Computed values

## HfTiGe2O8 [I-4], +1.6% biaxial strain in the (001) plane, other dimensions held
r2SCAN results
mean nearest-neighbor separation: 1.841 Å
shortest bond length from Hf to its first coordination sphere: 2.112 Å
longest Hf bond length in the first coordination shell: 2.271 Å

## WNi7 [No. 225]
PBEsol results
formation energy per atom: 0.00 eV per atom

## Cr5B3 [No. 140], -0.75% (001) biaxial strain
r2SCAN results
calculated electronic band gap: 0.00 eV
experiment: unstrained Cr5B3 (I4/mcm): band gap = 0 eV (metallic, no gap)

## YGeTaO6 [No. 149]
SCAN+rVV10 results
average volume per atom: 12.1 Å³ per atom

## LuPb [No. 141], using the UPb cell parameters
LDA (VWN) results
average DOS within approximately ±0.2 eV of the Fermi level: 0.405 states/eV per atom
avg. Fermi velocity vF: 4.786 10⁵ m/s

## TaPtSi [Pnma]
HSE06 results
average DOS within approximately ±0.4 eV of the Fermi level: 0.385 states/eV per atom

## Cd3Mg3TeS3Se2 [No. 8]
r2SCAN results
formation energy per atom: -1.10 eV per atom

## Sc2TaCo [No. 44]
OFR2 results
average DOS within approximately ±0.2 eV of the Fermi level: 0.824 states/eV per atom
avg. Fermi velocity vF: 2.738 10⁵ m/s

## C10H4Br4N2 [Cc]
HSE06+D3(BJ) results
remark: doubtful: the cell isn't fully relaxed; without LO-TO splitting
highest Γ-point phonon frequency: 3237 cm^-1

## Fe2Cu4InGa [P4/mmm], on the lattice of Fe2Rh4InGa
PBEsol results
mean nearest-neighbor separation: 2.591 Å
⟨d⟩ from the Cu site to its 13 NNs: 2.753 Å

## MnCoBi3 [No. 65]
MACE-MPA-0 (machine-learned potential) results
formation energy per atom: 0.05 eV per atom

## NaLiBeGeSe4 [No. 82], uniaxial strain ∥ [001]: +1%
r2SCAN results
electron effective mass: 0.69 m₀